Simulation summary

Au3Li [Pm-3m], Pd substituting for Li, 25% Pd by DFT (r2SCAN) -> DOS near E_F (about ±0.4 eV) 0.277 states/eV per atom
molybdenum vanadium sulfide (MoVS4) [Pmma, orthorhombic] by optB88-vdW (remark: doubtful) -> DOS near E_F (about ±0.4 eV) 0.473 states/eV per atom
Si4GeC3 [P-43m, cubic], neutral Si-site vacancy, 32-atom supercell by DFT (LDA) (remark: doubtful) -> DOS near E_F (about ±0.4 eV) 0.140 states/eV per atom
CsCl-type AgMg by DFT (LDA) -> DOS near E_F (about ±0.4 eV) 0.281 states/eV per atom
beta-tin Si [I41/amd] by DFT (LDA) -> DOS near E_F (about ±0.4 eV) 0.353 states/eV per atom
Sn3Ge8Si3 [Cm, monoclinic] by AM05 -> DOS near E_F (about ±0.4 eV) 0.085 states/eV per atom
HfAu2 intermetallic [I4/mmm, tetragonal] by TPSS -> DOS near E_F (about ±0.4 eV) 0.436 states/eV per atom
CeMg2Si2-type Pd2BaAs2, K-on-Ba substitution, 25% K doping by DFT-PBEsol -> DOS near E_F (about ±0.4 eV) 0.571 states/eV per atom
cubic Laves phase Cr2Nb by SCAN (remark: doubtful) -> DOS near E_F (about ±0.4 eV) 0.934 states/eV per atom
Li2Mg intermetallic [Cmcm, orthorhombic] by DFT-PBE -> DOS near E_F (about ±0.4 eV) 0.485 states/eV per atom
TaNb2Co3 intermetallic [P4/mmm, tetragonal], W-on-Nb substitution, 1/8 substitution by DFT-PBEsol -> DOS near E_F (about ±0.4 eV) 1.171 states/eV per atom, DOS spin polarization near E_F -12.15 %, net μ_spin per cell 20.27 μ_B, maximum local spin moment 1.408 μ_B
tungsten boride (W2B) [I4/mcm, tetragonal] by DFT-PBEsol -> DOS near E_F (about ±0.4 eV) 0.543 states/eV per atom